First-principles data

r2SCAN predicts that Nb3VAu4 (I4/mmm) (remark: doubtful: the cells may be in different spin or electronic states, so their differences needn't come from the stated change) has a ΔH_mix relative to NbAu (P4/mmm) and VAu (P4/mmm) of -17.02 meV/atom. LDA predicts that NbV₃Au₄ (I4/mmm) (remark: doubtful: it includes the strain energy of another functional's geometry) has a ΔH_mix relative to NbAu (P4/mmm) and VAu (P4/mmm) of 66.37 meV/atom.